Computed values

LDA (VWN) predicts that a film, in (001) orientation, of Fe1 Ni1 (~9 Å thick ({10-10} of the parent hexagonal lattice), outermost Fe replaced by Mn) has a density of states within about 0.2 eV of the Fermi level of 1.166 states/eV per atom, a spin polarisation near the Fermi level of -27.65 % and a largest spin moment on one atom of 3.134 μB.
DFT (PBE) predicts that the (100) surface of Ti1 W1 (P2₁/m) (film 8.2 angstroms in thickness) has a surface energy of 2.46 J/m².
DFT-LDA gives the (10-10) surface of PtPb (P63/mmc) (15.2 Å film) a density of states within about 0.2 eV of the Fermi level of 0.614 states/eV per atom.
DFT (PBEsol) predicts that Ag1 Al6 (C2/m) has a lattice constant a of 9.199 Å, a lattice constant b of 4.040 Å and a lattice constant c of 6.236 Å.
HSE06@PBE gives the (0001) surface of alpha-Ga₂O₃ (R-3c) (film 6.7 angstroms in thickness) an ionization potential of 8.20 eV.
WC predicts that the (100) surface of ordered Si₀.₅Sn₀.₅ (Ama2) (H-capped slab of thickness 4.2 Å) has a computed smallest direct gap of 1.934 eV.
DFT-LDA predicts that the (010) surface of La3 Lu1 O6 (Cm) (film 5.8 angstroms in thickness) (remark: doubtful: the cell's symmetry or starting geometry may have kept it from a lower structure) has a computed smallest direct gap of 2.555 eV.
PET-OMat-S (machine-learned potential) predicts that Co2 Ge1 Ni2 Si3 (Pm) has a shear modulus (Hill average) of 68.94 GPa, a Young's modulus (Hill average) of 182.0 GPa, a highest zone-centre vibration of the computed cell of 405.3 cm⁻¹, a Poisson's ratio (Hill average) of 0.320, a longitudinal speed of sound in a polycrystal of 6.274 km/s and a transverse speed of sound in a polycrystal of 3.229 km/s.
DFT (PBE) predicts that the (001) surface of Bi4 Ni3 (C2/m) (film 11.1 angstroms in thickness) has a computed band gap of 0.00 eV.
DFT (PBE) gives the (11-20) surface of ordered Cd₀.₅Zn₀.₅Te (P3m1) (film 4.5 angstroms in thickness) a surface energy of 0.14 J/m².
rev-vdW-DF2 predicts that a Pb_Sb center (site 2 of 2) in Bi2 Ge1 Sb2 Te7 (P3m1) (1/6 substitution) has a substitution energy of -0.14 eV.
DFT (PBE) gives the (001) surface of Co1 Fe2 Mn1 Ni2 (P2/m) (film 6.1 angstroms in thickness) a mean distance to the nearest neighbour of 2.442 Å, a distance between the film's outermost nuclei of 4.099 Å and a shortest distance between two atoms of 2.411 Å.
r2SCAN+D3(BJ) predicts that the (010) surface of Ca1 S3 Zr1 (Pnma) (film 7.4 angstroms in thickness) has an ionization potential of 5.66 eV.
As measured, Pb1 Se1 (Fm-3m) has an electron affinity of 4.2 eV. rev-vdW-DF2 gives a 2D slab of Pb1 Se1 (Cmcm) (3-layer slab) an electron affinity of 3.67 eV.
SevenNet-0 (machine-learned potential) predicts that As1 Ce1 Ni1 (P6₃/mmc) has a volume of 19.4 Å³ per atom.
DFT (PBEsol) predicts that Hf3 N4 V1 (Cmmm) has an energy of formation of -1.66 eV per atom.